DFT results

Crystal	Symmetry	Case	Theory	Vacuum work function [eV]
IrPtSi	Pnma	(001) surface	r²SCAN	4.89
Ba$_{2}$PdAg(2 1 1) surface	Fm-3m	-	r²SCAN	2.21
Th$_{2}$SbO$_{2}$(1 0 1) surface	I4/mmm	-	r²SCAN	2.99
Lu$_{3}$Ir(1 0 0) surface	Pnma	-	r²SCAN	2.82
LaRuGe(0 0 1) surface	P4/nmm	-	r²SCAN	2.21
NbPt$_{2}$(1 1 0) surface	Immm	-	PBE	4.85
BaAl$_{2}$(0 1 1) surface	Imma	-	PBE	2.37
yttrium trihydride(0001) surface	P6$_{3}$/mmc	-	r²SCAN+rVV10	4.35
LiScAu2	Fm-3m	(110) surface	r²SCAN+rVV10	3.70
YReB$_{2}$(1 0 0) surface	Pnma	-	r²SCAN+rVV10	2.80
La$_{2}$LuMg(1 1 0) surface	Fm-3m	-	r²SCAN	3.20
CsCl-type CaPd(2 1 1) surface	-	-	r²SCAN+rVV10	2.99